DFT results

We ran HISS+SOC on Hf4NbMoN6 (Amm2) and found that its theoretical band gap is 0.00 eV.

We ran HSE06+D3(BJ) on an ultrathin sheet of ordered PdTeSe₀.₅S₀.₅ (No. 156) (2 monolayers) and found that its theoretical band gap is 0.00 eV.

When a (100) film of IrB (about 8 Å thick) is calculated with HSE03, the theoretical band gap is 0.00 eV.

When Sn3PtS8 (P-3m1) is calculated with DD-RSH-CAM, the theoretical band gap is 2.31 eV.